mBEEF run on monoclinic As4 Mo1 Nb1 [P2/c], 2/2 SL (remark: doubtful: it includes the strain energy of another functional's geometry) finished: formation energy from the elements = -0.42 eV/atom
HSE run on TiNb [P-6m2], 3 + 3 superlattice finished: average DOS within approximately ±0.4 eV of the Fermi level = 0.940 states/eV per atom
r2SCAN+rVV10 run on rhombohedral Br1 Ca1 Se1 Tl1 [R3m] finished: conduction-band effective mass = 1.14 m_0
SevenNet-0+D3(BJ) (machine-learned potential) run on monoclinic Ag1 Bi1 Se3 Sr1 [P2_1/m] finished: bulk modulus B = 40 GPa
DFT-LDA run on Sn2Ge2SSe3 [Pm], 4 + 4 superlattice finished: hole effective mass (harmonic mean over directions) = 0.310 m_0
PBE0@PBE run on Hf1 S1 Se1, sheet, two monolayers stacked with a 180° twist, selenium above hafnium finished: calculated minimum direct band gap = 3.287 eV
MACE-MPA-0 (machine-learned potential) run on Ti3V3MoFe [R3], 1 + 1 superlattice finished: cell volume per atom = 14.3 Å^3/atom
PET-MAD-S 1.6 (machine-learned potential) run on Zr3CuAuIn [P4/mmm], 1 + 1 superlattice finished: bulk modulus B = 97 GPa
r²SCAN run on trigonal Pb2 Sr1 [P-3m1] finished: bulk modulus B = 34 GPa
r²SCAN run on MgCdTe2 [C2/m] finished: calculated band gap = 0.00 eV
PET-OMat-S (machine-learned potential) run on orthorhombic Co2 La2 Ni1 Pt1 [Pmna], 2/2 SL finished: bulk modulus B = 89 GPa
r²SCAN run on orthorhombic Bi1 Ni4 Sb2 Sn1 [Pmm2], 2/2 SL finished: formation energy from the elements = -0.03 eV/atom
SevenNet-l3i5 (machine-learned potential) run on NbMoNi6 [P-6m2], 1 + 1 superlattice finished: cell volume per atom = 12.1 Å^3/atom
MS-B86bl run on orthorhombic Si2 Ta1 Ti1 [Pmc2_1], 2/2 SL finished: calculated band gap = 0.00 eV
GGA-PBEsol run on orthorhombic Ba2 Co1 Mg4 Pt1 [Amm2], 1/1 SL finished: average DOS within approximately ±0.4 eV of the Fermi level = 0.789 states/eV per atom, DOS spin polarization near E_F = -14.05 %, largest local spin magnetic moment μ_spin = 0.396 μB
DFT-LDA run on ScNiGa [Imma] finished: average DOS within approximately ±0.4 eV of the Fermi level = 0.776 states/eV per atom